Calculated properties

With HSE06 hybrid DFT, we obtain for Ce2PrTbN4 (space group P2/m) (remark: 4f moments left out) a largest magnitude of the magnetisation integrated over one Ce-centred atomic sphere of 0.88 μ_B.
Calculations on CuZn₅ (space group Pmma) with r2SCAN meta-GGA yield a principal component of the electric field gradient at the copper site of -1.39 ×10²¹ V/m², a quadrupole asymmetry parameter for copper of 0.00, an absolute value of the nuclear quadrupole coupling constant of copper of 7.41 MHz and a highest Cu NQR frequency of 3.71 MHz.